amorphous 5:1:6 indium-gallium-zinc oxide, O atom (of those within 4 Å) whose 1s level changes most at an O vacancy holding two H (charge 0) by HSE06 on r2SCAN geometries (remark: such values missed their lab check; a learned potential made the glass; some sites include a lasting rearrangement of the glass) → average magnitude of C_Q = e²qQ/h for ¹⁷O across 4 sites 2.38 MHz, minimum magnitude of the ¹⁷O quadrupolar coupling constant C_Q over 4 sites 1.51 MHz, highest absolute value of C_Q(¹⁷O) across 4 sites 3.27 MHz, standard deviation (1σ) of the magnitude of the ¹⁷O quadrupolar coupling constant C_Q over 4 sites 0.72 MHz
gas-phase dissociative ionization e⁻ + GeMe(NH2)3 → Ge(NH2)3 + CH3⁺ + 2 e⁻ by B2GP-PLYP-D3(BJ)//ωB97X-D3(BJ) (remark: not checked against measurements) → Eth (thermochemical, 0 K) 13.07 eV
clean NiAl(110), C atom (bonded to 3 H and C; 3.7 Å above the adsorbate-free surface's top heavy atom) of intact adsorbed iPrOH, coverage = 1.08/nm2 by r2SCAN ΔSCF on r2SCAN+rVV10 geometries (remark: not checked against measurements; the hole is probably overscreened in this small cell) → core-level C 1s binding-energy shift (relative to C bonded to 3 H and C in gaseous iPrOH, after adding the adsorbate-free surface's work function) -0.44 eV, final-state (screening) part of the C 1s shift (relative to C bonded to 3 H and C in gaseous iPrOH, after adding the adsorbate-free surface's work function) -1.67 eV
model SiOCH: methylated a-SiO₂, 2.8 Si-CH₃ nm⁻², 1.4 OH nm⁻², (2,4-dimethylpentadienyl)(ethylcyclopentadienyl)ruthenium adsorbed on a full inhibitor layer of butylphosphonic acid (bound by BuPO3H2 + OH* → PC4H10O3* + H2O; 0.7 per nm²), lateral cell area: 1.45 nm² by transition-state theory on ωB97M-V//r2SCAN+rVV10 (remark: not checked against measurements; one patch of a glass that a learned potential made; the slab may have a lower form; with estimated vibrations) → kB T² d ln k_des/dT for molecular desorption at 250 °C 0.85 eV, log10 k_des (k_des in s⁻¹) for desorption of the intact molecule at 150 °C 8.8, log10 k_des (k_des in s⁻¹) for desorption of the intact molecule at 250 °C 10.7, log10 k_des (k_des in s⁻¹) for desorption of the intact molecule at 350 °C 12.0
Sn interstitial inside the layer of free-standing monolayer 1T-SnSe₂ by dielectric-dependent range-separated hybrid r2SCAN (remark: depends on the cell's size; the same atoms are lower as another defect; such values missed their lab check) → E(+1/0) - E_VBM 1.48 eV, E_CBM - E(+1/0) 0.88 eV, position of the +1/0 defect transition level relative to E_vac -5.57 eV
Langmuir–Hinshelwood step cyclo[C(CH(CH₂)₂)CCHC(CH₃)(O)CCH](a) + O(a) → cyclo[C(CH(CH)(CH₂))CCHC(CH₃)(O)CCH](a) + OH(a) over Ru(101̄5) by optB88-vdW//rev-vdW-DF2 (remark: the same calculation in rev-vdW-DF2 missed its lab check) → ΔE‡ from the separately adsorbed reactants 1.53 eV
gas-phase dissociative electron attachment e⁻ + GaMe2(GeH3) → GaMe2 + GeH3⁻ by CCSD(T)//ωB97X-D3(BJ) (remark: not checked against measurements) → Eth (thermochemical, 0 K) 1.33 eV
the gas-phase reaction BH2(OH) → BH(OH) + H by a collision-limit estimate on CCSD(T)//PBE0-D3(BJ) (remark: not checked against measurements) → upper limit of log10 k∞ (k∞ in s⁻¹) at 200 °C -31.3, upper limit of log10 k∞ (k∞ in s⁻¹) at 300 °C -22.9, upper limit of log10 k∞ (k∞ in s⁻¹) at 400 °C -17.0
gaseous PEt⁺, doublet, cation of: ethylphosphorus by ωB97X-D3(BJ) → P(center)–C(ligand) distance 1.782 angstrom
α-AlF₃(112̄0) surface, reaction Al(NH3)* + 3 F* → Al vacancy + AlF3(NH3)(g) at a top Al atom (originally bonded to 5 F), lateral cell area of 1.39 nm² by RPBE//r2SCAN+rVV10 (remark: not checked against measurements) → E_des(etch product) 2.30 eV
amorphous TiO2 with 4.1 OH per nm², reaction HfCp(NMe2)3 → Hf(C5H5)(NMe2)2* + NMe2* (HfCp(NMe2)3 = (cyclopentadienyl)tris(dimethylamido)hafnium), 1.46 nm² cell by HSE06-D3(BJ)//r2SCAN+rVV10 (remark: not checked against measurements; one patch of a glass that a learned potential made) → reaction energy with the products still adsorbed, referenced to the separated reactants -2.25 eV
gaseous Sn(SH)3, name: tris(sulfanyl)tin by ωB97M-V without VV10//ωB97X-D3(BJ) (remark: not checked against measurements) → isotropic static electronic polarizability 17.2 Å^3
(001)-oriented ferroelectric BaTiO₃ film (P4mm) sandwiched between short-circuited cobalt-terminated CoAl(001) electrodes, 16 cation planes thick, ending in TiO2 below and BaO above, CsCl-type CoAl strained to fit the film, abrupt single-domain model, polarized away from the top interface, at the interface that the polarization points toward by r2SCAN+rVV10 (remark: not checked against measurements) → number of contacts per unit area between film O and electrode Co atoms 12.7 per nm², minimum d(O–Co) across the interface (film O, electrode Co) 1.88 angstrom, average O–Co contact length (O in the film, Co in the electrode) 1.88 angstrom, number of contacts per unit area between film Ti and electrode Co atoms 25.4 per nm², minimum d(Ti–Co) across the interface (film Ti, electrode Co) 2.66 angstrom, average Ti–Co contact length (Ti in the film, Co in the electrode) 2.66 angstrom
gas-phase reaction Rh(CH2CHCH2)3 → Rh(CH2CHCH2) + CH2CHCH2CH2CHCH2 by r2SCAN+rVV10//PBE0-D3(BJ) (remark: the same calculation in ωB97M-V missed its lab check on main-group barriers; the saddle lies below the separated products) → activation enthalpy at 298 K (one step) 117.1 kJ/mol
tetragonal (P42/nmc) ZrO2 with Cd on 9.38% of the cation sites and compensating vacancies on 4.69% of the O sites, stress-free, one quasi-random Zr29Cd3O61 cell by HSE06 hybrid DFT (remark: not checked against measurements; the tetragonal cell is distorted, and is tetragonal only on average) → shortest lattice parameter of the pseudocubic cell 5.094 angstrom, intermediate pseudocubic lattice constant 5.123 angstrom, pseudocubic long-axis length 5.141 angstrom
bare Co(0001), ordered monolayer of the amine C6H7N (R-NH2 → RNH2*, R = phenyl), 4.76 molecules per nm², 2 per cell by r2SCAN+rVV10 on rev-vdW-DF2 geometries (remark: not checked against measurements) → monolayer formation energy per molecule from the uncoated substrate and the vapor (negative values favorable) -0.83 eV, bare-substrate work function 5.14 eV
amorphous gallium-zinc oxide (2:1 Ga:Zn), O atom (bonded to 2 Ga and 1 Zn at 1.81 to 1.99 Å) (the 3rd highest in coupling of 3 such), no defects, quench #1 by r2SCAN with semicore states (remark: such values missed their lab check; a learned potential made the glass) → oxygen-17 quadrupolar coupling C_Q 5.39 MHz
interstitial O in a stack of orthorhombic Hf0.5Zr0.5O2 between TiN(111) electrodes, in the electrode, 2.6 Å from interface 1, 6.3×10¹³ cm⁻² by HSE06 hybrid DFT (remark: one site in one model; only metastable here; run without spin) → Bader charge on O -1.24 e
monoclinic (P21/c) Hf0.5Zr0.5O2 with Y on 6.25% of the cation sites and compensating vacancies on 1.56% of the O sites, clamped to the polar phase's (111) plane at +1% biaxial strain, in its own lowest orientation, one quasi-random Hf15Zr15Y2O63 cell by r2SCAN meta-GGA (remark: not checked against measurements; the monoclinic phase is strongly distorted) → energy referenced to the polar Pca21 film 37.8 meV per formula unit
Ce-substituted Pca2₁ HfO₂, 37.5% of cation sites, fully relaxed (zero stress), one Hf₂₀Ce₁₂O₆₄ SQS realization, single ferroelectric domain, Voigt axes 1 ∥ long lattice vector and 3 ∥ P counted from fluorite by r2SCAN meta-GGA (remark: not checked against measurements; the polar phase is strongly distorted; functionals disagree widely) → piezoelectric stress coefficient e33 -0.09 C/m²
Ga₂O₃ in the amorphous state, Ga atom (bonded to 4 O and 1 H; to 5 O without the defect; 1.80 Å from the defect) at an O vacancy holding two H (charge 0; as two H on metals; the missing O was bonded to 4 Ga; nearest metals Ga at 1.8 Å, Ga at 2.1 Å, Ga at 2.2 Å, Ga at 2.3 Å and Ga at 3.2 Å) by LAK on r2SCAN geometries (remark: such values missed their lab check; a learned potential made the glass) → gallium-71 quadrupolar coupling C_Q -15.5 MHz
TiN(111) with a complete O monolayer at the would-be N positions and 1/3 ML of H bound to O, C atom (bonded to 3 H and In; one of 3 alike) of intact adsorbed InMe3, coverage = 1.08/nm2 by RPBE ΔSCF on r2SCAN+rVV10 geometries (remark: its lab check passed, but had no case like this; an idealized termination; the hole is probably overscreened in this small cell) → C 1s core-level binding energy (CLBE, Fermi-level reference, aligned to one measured peak) 284.13 eV
charge-compensated Y/Ge co-doped polar orthorhombic ZrO₂ (Pca2_1) with Y on 12.5% and Ge on 6.25% of cation sites and vacancies on 3.12% of O sites, fully relaxed (zero stress), one Zr₂₆Y₄Ge₂O₆₂ SQS realization, single ferroelectric domain, Voigt axes 1 ∥ long lattice vector and 3 ∥ P counted from fluorite by DFT (PBEsol) (remark: not checked against measurements) → piezoelectric strain coefficient d31 7.5 pm/V, piezoelectric strain coefficient d32 -3.5 pm/V, piezoelectric strain coefficient d15 3.2 pm/V, piezoelectric strain coefficient d24 19.6 pm/V
one Y atom on suspended graphene with a tetravacancy of one C and its three nearest neighbours, mono-H-terminated at all 6 rim atoms, adsorption geometry, 74-atom sheet under periodic boundary conditions by r2SCAN+rVV10 → work function on the adatom side of the sheet 3.94 eV